Relaxed structures from a DFT study of Se on As's site next to a vacancy of As in GaAs (F-43m)

They can include metastable forms and reference structures, such as a clean host or a free molecule. Learned potentials proposed many of the starting structures, and made any amorphous part.

A periodic cell (As106Ga108Se, charge +1, net moment 1 μB), relaxed in HSE06:
215
Lattice="0 0 -17.0037 17.0042 0 0 0 -17.0043 0" pbc="T T T"
Ga 2.883 -14.166 -17.002
Ga 8.53 -14.198 -16.984
Ga 0.001 -11.296 -16.997
Ga 11.334 -11.334 -17.002
Ga 8.53 -8.475 -16.967
Ga 14.162 -8.498 -17.001
Ga 5.701 -5.677 -16.973
Ga 11.336 -5.664 -17.001
Ga 8.506 -2.838 -16.998
Ga 5.678 -0.014 -16.996
Ga 11.347 -0.008 -17
As 4.301 -12.654 -15.69
As 1.527 -9.88 -15.705
As 1.434 -15.568 -15.596
As 7.09 -15.594 -15.584
As 12.762 -15.586 -15.587
As 9.932 -12.76 -15.579
As 15.601 -12.74 -15.592
As 7.132 -9.908 -15.553
As 12.755 -9.92 -15.584
As 4.271 -7.1 -15.598
As 9.945 -7.072 -15.561
As 15.599 -7.087 -15.601
As 1.423 -4.254 -15.592
As 7.094 -4.239 -15.571
As 12.759 -4.248 -15.59
As 4.252 -1.425 -15.589
As 9.923 -1.418 -15.585
As 15.596 -1.411 -15.592
Ga 2.843 -16.996 -14.177
Ga 14.178 -17.002 -14.17
Ga 0.012 -14.159 -14.175
Ga 11.347 -14.174 -14.161
Ga 5.679 -14.121 -14.221
Ga 2.86 -11.313 -14.22
Ga 14.178 -11.333 -14.169
Ga 0.055 -8.5 -14.229
Ga 5.684 -8.504 -14.162
Ga 11.35 -8.505 -14.156
Ga 2.828 -5.682 -14.179
Ga 8.511 -5.662 -14.159
Ga 14.175 -5.67 -14.173
Ga 0.004 -2.831 -14.174
Ga 5.67 -2.831 -14.161
Ga 11.341 -2.835 -14.166
Ga 8.506 -0.005 -14.16
Ga 8.526 -11.354 -14.146
As 4.262 -15.552 -12.788
As 15.596 -15.579 -12.761
As 1.441 -12.729 -12.787
As 4.257 -9.919 -12.76
As 15.619 -9.908 -12.785
As 1.421 -7.092 -12.76
As 4.253 -4.261 -12.761
As 15.588 -4.248 -12.759
As 1.422 -1.409 -12.762
As 12.756 -1.413 -12.754
As 9.921 -15.586 -12.747
As 7.086 -12.753 -12.749
As 12.76 -12.748 -12.749
As 9.93 -9.918 -12.739
As 7.092 -7.082 -12.748
As 12.762 -7.084 -12.745
As 9.924 -4.248 -12.742
As 7.085 -1.415 -12.742
Ga 2.843 -14.152 -11.356
Ga 0.015 -11.33 -11.356
Ga 0.002 -17 -11.343
Ga 5.668 -16.979 -11.349
Ga 8.502 -14.173 -11.327
Ga 14.175 -14.169 -11.338
Ga 5.67 -11.332 -11.336
Ga 11.341 -11.337 -11.323
Ga 2.84 -8.506 -11.342
Ga 8.503 -8.505 -11.33
Ga 14.183 -8.505 -11.34
Ga 5.671 -5.67 -11.336
Ga 11.334 -5.672 -11.324
Ga 16.999 -5.672 -11.346
Ga 2.835 -2.834 -11.348
Ga 8.502 -2.837 -11.324
Ga 14.168 -2.834 -11.337
Ga 11.337 -0.002 -11.333
As 1.422 -15.572 -9.938
As 7.081 -15.58 -9.906
As 12.753 -15.584 -9.921
As 4.252 -12.745 -9.916
As 9.913 -12.747 -9.909
As 15.596 -12.743 -9.934
As 1.422 -9.917 -9.921
As 7.084 -9.92 -9.914
As 12.744 -9.91 -9.904
As 4.25 -7.086 -9.923
As 9.907 -7.088 -9.903
As 15.587 -7.084 -9.917
As 7.082 -4.259 -9.909
As 12.749 -4.25 -9.916
As 1.409 -4.247 -9.934
As 4.252 -1.409 -9.934
As 9.917 -1.417 -9.913
As 15.585 -1.412 -9.926
Ga 2.829 -16.997 -8.52
Ga 5.667 -14.155 -8.491
Ga 11.332 -14.172 -8.502
Ga 17.001 -14.168 -8.515
Ga 2.837 -11.329 -8.499
Ga 8.495 -11.333 -8.485
Ga 14.169 -11.338 -8.512
Ga 0.001 -8.505 -8.508
Ga 5.664 -8.503 -8.505
Ga 11.298 -8.51 -8.466
Ga 2.828 -5.662 -8.525
Ga 8.486 -5.681 -8.478
Ga 14.156 -5.674 -8.5
Ga 5.667 -2.83 -8.509
Ga 11.328 -2.839 -8.496
Ga 16.995 -2.834 -8.511
Ga 8.499 -0.004 -8.496
Ga 14.164 -0.001 -8.505
As 4.254 -15.593 -7.089
As 9.914 -15.588 -7.082
As 15.581 -15.581 -7.094
As 1.418 -12.752 -7.089
As 7.075 -12.738 -7.06
As 12.747 -12.745 -7.091
As 4.264 -9.918 -7.07
As 15.578 -9.91 -7.091
As 1.407 -7.063 -7.095
As 12.736 -7.09 -7.076
As 9.908 -4.261 -7.076
As 4.225 -4.243 -7.095
As 15.572 -4.248 -7.092
As 1.407 -1.405 -7.104
As 7.081 -1.427 -7.079
As 12.746 -1.418 -7.084
As 9.85 -9.907 -7.021
As 7.057 -7.107 -7.049
Ga 2.814 -14.197 -5.683
Ga 8.505 -14.165 -5.665
Ga 14.159 -14.17 -5.677
Ga 11.325 -11.332 -5.671
Ga 16.985 -11.343 -5.693
Ga 2.838 -8.473 -5.713
Ga 14.156 -8.504 -5.664
Ga 11.31 -5.685 -5.655
Ga 16.987 -5.657 -5.674
Ga 5.643 -5.649 -5.686
Ga 8.485 -2.857 -5.657
Ga 2.826 -2.808 -5.685
Ga 14.152 -2.841 -5.666
Ga 5.67 -0.005 -5.666
Ga 11.326 -0.008 -5.665
Ga 16.987 -0.004 -5.68
Ga 5.696 -11.298 -5.619
Ga 8.388 -8.528 -5.538
As 1.409 -15.602 -4.253
As 7.09 -15.593 -4.254
As 12.746 -15.588 -4.253
As 4.288 -12.788 -4.258
As 9.923 -12.75 -4.254
As 15.581 -12.749 -4.255
As 1.402 -9.862 -4.271
As 15.576 -7.078 -4.259
As 1.404 -4.224 -4.281
As 4.251 -1.419 -4.252
As 15.576 -1.421 -4.256
As 12.743 -9.919 -4.249
Se 4.272 -7.136 -4.188
As 9.894 -7.112 -4.227
As 7.057 -4.282 -4.23
As 12.734 -4.263 -4.248
As 9.906 -1.434 -4.248
As 6.899 -9.882 -4.032
Ga 2.609 -11.556 -3.063
Ga 16.977 -14.196 -2.854
Ga 8.491 -11.336 -2.858
Ga 2.806 -5.62 -2.861
Ga 5.69 -14.206 -2.802
Ga 11.334 -14.169 -2.831
Ga 14.157 -11.337 -2.837
Ga 11.324 -8.52 -2.812
Ga 16.972 -8.48 -2.82
Ga 8.424 -5.762 -2.817
Ga 14.159 -5.67 -2.831
Ga 11.3 -2.87 -2.826
Ga 5.66 -2.836 -2.825
Ga 16.996 -2.828 -2.834
Ga 2.831 -0.012 -2.836
Ga 8.503 -0.008 -2.83
Ga 14.152 -0.013 -2.838
Ga 5.444 -9.162 -1.906
As 1.436 -7.077 -1.458
As 4.254 -15.61 -1.415
As 9.931 -15.601 -1.418
As 15.577 -15.599 -1.414
As 1.394 -12.774 -1.387
As 7.136 -12.793 -1.428
As 12.752 -12.753 -1.415
As 9.902 -9.928 -1.403
As 15.575 -9.916 -1.421
As 6.986 -7.201 -1.374
As 12.746 -7.087 -1.415
As 4.267 -4.277 -1.416
As 9.865 -4.303 -1.417
As 15.59 -4.256 -1.424
As 1.419 -1.424 -1.417
As 7.087 -1.425 -1.416
As 12.738 -1.442 -1.419
Ga 3.008 -8.489 -0.196
Ga 5.784 -11.232 -0.116
Ga 0.014 -16.998 -0.001
Ga 14.175 -14.162 0.002
Ga 0.01 -5.665 -0.004
Ga 2.842 -2.846 -0.009
Ga 14.178 -2.834 -0.001

A periodic cell (As106Ga108Se, charge +2), relaxed in HSE06:
215
Lattice="0 0 -17.0037 17.0042 0 0 0 -17.0043 0" pbc="T T T"
Ga 16.953 -16.962 -16.963
Ga 14.172 -14.171 -16.999
Ga 11.336 -11.353 -16.996
Ga -0.001 -11.333 -17
Ga 5.668 -11.345 -16.999
Ga 8.537 -8.537 -16.978
Ga 14.162 -8.517 -16.998
Ga 11.359 -5.682 -16.99
Ga 16.98 -5.697 -16.954
Ga 5.63 -0.032 -16.977
Ga 11.335 0.001 -17.001
Ga 5.93 -5.938 -16.737
As 4.183 -1.594 -15.77
As 1.448 -4.249 -15.658
As 1.439 -15.604 -15.598
As 7.066 -15.607 -15.593
As 12.755 -15.59 -15.588
As 4.25 -12.758 -15.585
As 9.91 -12.768 -15.587
As 15.594 -12.759 -15.587
As 1.414 -9.919 -15.58
As 7.088 -9.932 -15.581
As 12.75 -9.934 -15.582
As 4.212 -7.117 -15.552
As 9.935 -7.094 -15.578
As 15.557 -7.104 -15.566
As 12.758 -4.253 -15.58
As 7.118 -4.222 -15.558
As 9.919 -1.416 -15.583
As 15.587 -1.438 -15.593
Ga 2.843 -0.104 -14.256
Ga 0.003 -14.18 -14.171
Ga 5.661 -14.185 -14.169
Ga 11.335 -14.176 -14.168
Ga 8.505 -11.352 -14.159
Ga 2.833 -11.341 -14.171
Ga 14.173 -11.345 -14.163
Ga 11.346 -8.518 -14.153
Ga 16.996 -8.508 -14.162
Ga 14.163 -5.673 -14.153
Ga 2.805 -5.639 -14.162
Ga 0.036 -2.84 -14.198
Ga 5.615 -2.822 -14.194
Ga 11.34 -2.836 -14.169
Ga 8.491 -0.004 -14.17
Ga 14.172 0.001 -14.171
Ga 5.687 -8.534 -14.138
Ga 8.536 -5.693 -14.137
As 4.235 -15.641 -12.808
As 9.913 -15.594 -12.757
As 15.59 -15.591 -12.757
As 1.419 -12.76 -12.758
As 7.076 -12.765 -12.752
As 12.751 -12.758 -12.752
As 1.414 -7.087 -12.757
As 4.249 -4.256 -12.754
As 15.608 -4.253 -12.775
As 1.426 -1.431 -12.766
As 7.062 -1.427 -12.777
As 12.758 -1.42 -12.757
As 4.245 -9.93 -12.742
As 9.916 -9.927 -12.745
As 15.588 -9.926 -12.745
As 7.088 -7.09 -12.74
As 12.75 -7.089 -12.737
As 9.929 -4.248 -12.742
Ga 2.837 -14.195 -11.361
Ga 5.66 -0.004 -11.352
Ga 8.502 -14.174 -11.337
Ga 14.171 -14.172 -11.337
Ga 0.004 -11.341 -11.331
Ga 5.67 -11.345 -11.328
Ga 11.339 -11.341 -11.331
Ga 2.834 -8.498 -11.333
Ga 8.505 -8.512 -11.321
Ga 14.175 -8.506 -11.325
Ga 0.001 -5.669 -11.337
Ga 5.665 -5.671 -11.331
Ga 11.338 -5.675 -11.318
Ga 2.835 -2.84 -11.335
Ga 8.485 -2.837 -11.347
Ga 14.185 -2.838 -11.35
Ga 0.007 -0.003 -11.347
Ga 11.336 -0.002 -11.341
As 1.418 -15.589 -9.927
As 7.075 -15.59 -9.93
As 12.75 -15.587 -9.925
As 4.24 -12.756 -9.922
As 9.915 -12.754 -9.919
As 15.586 -12.753 -9.92
As 1.419 -9.914 -9.915
As 7.077 -9.92 -9.909
As 12.751 -9.919 -9.914
As 4.249 -7.085 -9.915
As 9.911 -7.085 -9.905
As 15.594 -7.082 -9.913
As 1.416 -4.252 -9.921
As 7.08 -4.252 -9.919
As 12.766 -4.251 -9.921
As 4.249 -1.417 -9.925
As 9.909 -1.419 -9.932
As 15.592 -1.417 -9.929
Ga 8.501 -16.998 -8.514
Ga 14.172 -17.002 -8.515
Ga 0.004 -14.165 -8.509
Ga 5.669 -14.163 -8.512
Ga 11.337 -14.167 -8.507
Ga 2.836 -11.316 -8.484
Ga 8.503 -11.335 -8.5
Ga 14.171 -11.334 -8.501
Ga 0.007 -8.497 -8.492
Ga 5.661 -8.5 -8.491
Ga 11.336 -8.502 -8.497
Ga 2.831 -5.666 -8.505
Ga 8.488 -5.667 -8.493
Ga 14.18 -5.667 -8.494
Ga 5.665 -2.831 -8.511
Ga 11.336 -2.83 -8.517
Ga 17.002 -2.836 -8.51
Ga 2.834 0.001 -8.514
As 4.242 -15.578 -7.096
As 9.913 -15.581 -7.093
As 15.583 -15.577 -7.096
As 1.416 -12.747 -7.083
As 7.076 -12.745 -7.086
As 12.75 -12.747 -7.087
As 9.914 -9.914 -7.08
As 15.589 -9.913 -7.084
As 1.425 -7.069 -7.067
As 7.067 -7.078 -7.067
As 12.756 -7.083 -7.084
As 9.923 -4.254 -7.091
As 4.25 -4.247 -7.089
As 15.601 -4.246 -7.074
As 1.41 -1.41 -7.095
As 7.081 -1.415 -7.091
As 12.75 -1.412 -7.098
As 4.238 -9.873 -7.04
Ga 5.683 -16.972 -5.696
Ga 11.34 -16.992 -5.684
Ga 16.994 -16.999 -5.689
Ga 2.837 -14.161 -5.671
Ga 8.503 -14.158 -5.677
Ga 14.171 -14.158 -5.674
Ga 0.006 -11.321 -5.668
Ga 5.662 -11.325 -5.668
Ga 11.335 -11.33 -5.668
Ga 8.493 -8.5 -5.666
Ga 14.172 -8.499 -5.667
Ga 5.63 -5.674 -5.656
Ga 11.34 -5.669 -5.669
Ga 2.81 -2.847 -5.699
Ga 8.525 -2.812 -5.69
Ga 14.159 -2.835 -5.684
Ga 2.834 -8.425 -5.59
Ga 0.005 -5.67 -5.648
As 1.394 -15.578 -4.263
As 7.085 -15.579 -4.253
As 12.744 -15.57 -4.26
As 4.248 -12.749 -4.251
As 9.909 -12.741 -4.251
As 15.589 -12.739 -4.255
As 12.755 -9.915 -4.25
As 9.92 -7.087 -4.253
As 7.105 -4.281 -4.263
As 12.758 -4.251 -4.255
As 4.209 -1.4 -4.277
As 9.93 -1.411 -4.258
As 15.555 -1.384 -4.27
As 1.424 -9.902 -4.238
As 7.068 -9.902 -4.245
As 15.588 -7.078 -4.243
As 1.433 -4.221 -4.213
As 4.214 -6.937 -4.101
Ga 5.884 -2.606 -3.048
Ga 8.529 -16.98 -2.857
Ga 2.848 -16.938 -2.861
Ga 16.922 -2.846 -2.895
Ga 14.142 -16.99 -2.838
Ga 5.664 -14.165 -2.839
Ga 11.333 -14.154 -2.839
Ga 17.002 -14.148 -2.836
Ga 2.833 -11.334 -2.834
Ga 8.488 -11.329 -2.832
Ga 14.179 -11.323 -2.832
Ga 0.014 -8.479 -2.835
Ga 5.63 -8.495 -2.839
Ga 11.342 -8.501 -2.832
Ga 8.55 -5.656 -2.819
Ga 14.172 -5.662 -2.83
Ga 11.353 -2.826 -2.847
Ga 2.839 -5.425 -2.583
As 4.254 -15.588 -1.403
As 9.924 -15.58 -1.413
As 15.586 -15.586 -1.44
As 7.079 -12.757 -1.416
As 12.763 -12.751 -1.418
As 1.416 -12.746 -1.417
As 4.252 -9.926 -1.412
As 9.929 -9.931 -1.421
As 15.602 -9.903 -1.412
As 7.122 -7.116 -1.448
As 12.761 -7.088 -1.416
As 1.424 -7.048 -1.383
As 9.96 -4.254 -1.416
As 15.594 -4.255 -1.398
Se 1.435 -1.46 -1.427
As 7.115 -1.398 -1.381
As 12.75 -1.412 -1.417
Ga 3.033 -3.316 -0.379
Ga 2.83 -14.158 -0.004
Ga 8.487 -14.181 0
Ga 2.82 -8.523 -0.015
Ga 8.551 -2.853 -0.011
Ga 14.158 -2.839 -0.008

A periodic cell (As106Ga108Se, charge +2), relaxed in HSE06:
215
Lattice="0 0 -17.0037 17.0042 0 0 0 -17.0043 0" pbc="T T T"
Ga 8.534 -14.206 -16.977
Ga 0.01 -11.3 -16.996
Ga 11.34 -11.335 -16.999
Ga 0.018 -5.675 -17.001
Ga 11.333 -5.671 -17.001
Ga 5.716 -5.645 -16.973
Ga 8.517 -2.829 -16.997
Ga 5.68 -0.024 -16.988
Ga 11.353 -0.003 -16.996
Ga 5.933 -11.601 -16.732
As 1.566 -9.884 -15.736
As 1.413 -15.59 -15.584
As 7.092 -15.605 -15.576
As 12.766 -15.581 -15.586
As 4.219 -12.792 -15.555
As 9.93 -12.758 -15.58
As 15.604 -12.737 -15.593
As 7.118 -9.882 -15.554
As 12.755 -9.919 -15.586
As 4.283 -7.094 -15.623
As 9.913 -7.084 -15.584
As 15.603 -7.095 -15.602
As 1.424 -4.253 -15.593
As 12.757 -4.26 -15.588
As 7.104 -4.223 -15.566
As 4.25 -1.427 -15.583
As 9.933 -1.416 -15.581
As 15.587 -1.422 -15.588
Ga 0 -14.163 -14.17
Ga 11.349 -14.175 -14.159
Ga 2.827 -11.3 -14.176
Ga 14.18 -11.331 -14.17
Ga 0.077 -8.504 -14.247
Ga 11.337 -8.503 -14.173
Ga 2.831 -5.684 -14.192
Ga 8.508 -5.662 -14.163
Ga 14.179 -5.677 -14.174
Ga -0.001 -2.838 -14.171
Ga 5.672 -2.827 -14.154
Ga 11.345 -2.84 -14.165
Ga 2.834 -0.008 -14.17
Ga 8.517 -0.012 -14.153
Ga 14.174 -0.002 -14.169
Ga 5.692 -14.208 -14.134
Ga 8.533 -11.357 -14.137
Ga 5.652 -8.49 -14.148
As 15.59 -15.584 -12.757
As 1.421 -12.738 -12.769
As 12.761 -12.747 -12.751
As 15.631 -9.908 -12.798
As 1.428 -7.094 -12.769
As 7.09 -7.083 -12.752
As 12.756 -7.089 -12.757
As 4.254 -4.268 -12.768
As 15.587 -4.255 -12.758
As 1.416 -1.421 -12.756
As 12.756 -1.417 -12.752
As 4.245 -15.6 -12.74
As 9.925 -15.586 -12.744
As 7.089 -12.758 -12.739
As 4.255 -9.922 -12.746
As 9.928 -9.915 -12.741
As 9.925 -4.253 -12.745
As 7.088 -1.416 -12.737
Ga 14.187 -8.506 -11.355
Ga 17.002 -5.676 -11.35
Ga 2.834 -14.158 -11.342
Ga 8.511 -14.175 -11.319
Ga 14.17 -14.172 -11.336
Ga 5.671 -11.338 -11.326
Ga 11.343 -11.34 -11.326
Ga 17.002 -11.332 -11.346
Ga 2.833 -8.503 -11.337
Ga 8.499 -8.503 -11.331
Ga 5.67 -5.669 -11.338
Ga 11.339 -5.674 -11.33
Ga 2.834 -2.845 -11.349
Ga 8.507 -2.839 -11.326
Ga 14.169 -2.837 -11.337
Ga -0.002 -0.001 -11.341
Ga 5.675 -0.002 -11.318
Ga 11.34 -0.004 -11.33
As 1.415 -15.579 -9.931
As 7.083 -15.579 -9.902
As 12.751 -15.585 -9.917
As 4.25 -12.749 -9.914
As 9.918 -12.746 -9.906
As 15.584 -12.746 -9.926
As 1.415 -9.918 -9.922
As 7.086 -9.92 -9.913
As 12.748 -9.91 -9.915
As 4.249 -7.086 -9.925
As 9.912 -7.089 -9.911
As 15.587 -7.087 -9.925
As 1.411 -4.254 -9.932
As 7.083 -4.259 -9.912
As 12.751 -4.251 -9.919
As 4.248 -1.429 -9.92
As 9.918 -1.416 -9.913
As 15.584 -1.415 -9.924
Ga 5.666 -14.157 -8.49
Ga 11.333 -14.172 -8.498
Ga 16.993 -14.173 -8.513
Ga 2.827 -11.334 -8.507
Ga 8.501 -11.331 -8.486
Ga 14.159 -11.339 -8.508
Ga 5.662 -8.5 -8.514
Ga 11.309 -8.507 -8.476
Ga 16.999 -8.507 -8.51
Ga 2.83 -5.667 -8.523
Ga 8.499 -5.673 -8.491
Ga 14.161 -5.674 -8.507
Ga 5.671 -2.838 -8.5
Ga 11.333 -2.836 -8.5
Ga 16.996 -2.837 -8.513
Ga 2.827 0.001 -8.518
Ga 8.503 0 -8.495
Ga 14.164 -0.003 -8.505
As 4.253 -15.594 -7.092
As 9.913 -15.583 -7.077
As 15.577 -15.583 -7.09
As 1.413 -12.755 -7.092
As 7.077 -12.736 -7.064
As 12.74 -12.745 -7.081
As 4.263 -9.924 -7.083
As 15.575 -9.912 -7.093
As 1.404 -7.064 -7.093
As 7.072 -7.108 -7.067
As 12.743 -7.088 -7.082
As 4.226 -4.252 -7.086
As 9.914 -4.256 -7.08
As 15.574 -4.249 -7.094
As 1.406 -1.41 -7.101
As 7.082 -1.42 -7.081
As 12.746 -1.416 -7.084
As 9.862 -9.905 -7.03
Ga 2.81 -14.199 -5.691
Ga 8.5 -14.161 -5.663
Ga 14.156 -14.171 -5.674
Ga 16.975 -11.353 -5.699
Ga 11.318 -11.33 -5.663
Ga 2.805 -8.518 -5.734
Ga 14.157 -8.504 -5.667
Ga 11.323 -5.677 -5.664
Ga 16.981 -5.66 -5.672
Ga 5.707 -5.618 -5.709
Ga 2.828 -2.807 -5.682
Ga 8.499 -2.838 -5.668
Ga 14.155 -2.838 -5.669
Ga 5.669 -0.001 -5.668
Ga 11.329 -0.001 -5.665
Ga 16.986 -0.005 -5.68
Ga 5.692 -11.3 -5.635
Ga 8.415 -8.513 -5.563
As 1.408 -15.6 -4.256
As 7.087 -15.589 -4.251
As 4.285 -12.785 -4.269
As 15.579 -12.751 -4.252
As 1.389 -9.879 -4.267
As 15.575 -7.08 -4.257
As 1.396 -4.221 -4.283
As 4.25 -1.415 -4.255
As 15.572 -1.416 -4.255
As 12.738 -15.579 -4.248
As 9.893 -12.732 -4.24
As 12.745 -9.919 -4.25
Se 4.238 -7.104 -4.208
As 9.904 -7.096 -4.236
As 7.077 -4.253 -4.229
As 12.741 -4.258 -4.25
As 9.913 -1.424 -4.247
As 6.899 -9.853 -4.073
Ga 2.617 -11.556 -3.061
Ga 16.98 -14.195 -2.855
Ga 5.655 -14.221 -2.814
Ga 11.323 -14.155 -2.83
Ga 8.476 -11.285 -2.844
Ga 14.159 -11.335 -2.836
Ga 11.335 -8.505 -2.827
Ga 16.971 -8.48 -2.82
Ga 8.472 -5.706 -2.828
Ga 14.16 -5.667 -2.831
Ga 2.771 -5.587 -2.821
Ga 11.321 -2.85 -2.83
Ga 5.659 -2.824 -2.828
Ga 16.987 -2.825 -2.832
Ga 2.819 -0.019 -2.841
Ga 8.501 -0.006 -2.831
Ga 14.153 -0.002 -2.838
Ga 5.289 -8.699 -2.353
As 4.251 -15.63 -1.413
As 9.929 -15.599 -1.419
As 15.579 -15.593 -1.413
As 1.403 -12.776 -1.386
As 7.112 -12.789 -1.445
As 12.751 -12.75 -1.416
As 9.917 -9.919 -1.411
As 15.581 -9.92 -1.42
As 1.454 -7.104 -1.445
As 7.013 -7.117 -1.418
As 12.749 -7.086 -1.415
As 4.268 -4.259 -1.412
As 9.895 -4.274 -1.414
As 15.597 -4.266 -1.422
As 1.411 -1.423 -1.416
As 7.091 -1.423 -1.414
As 12.75 -1.432 -1.416
Ga 3.087 -8.51 -0.246
Ga 2.848 -14.22 -0.011
Ga 14.177 -14.158 0
Ga 8.509 -8.475 -0.028
Ga 14.165 -8.501 -0.001
Ga 2.836 -2.837 -0.005
Ga 14.176 -2.846 0
Ga 17.002 -0.006 0.002
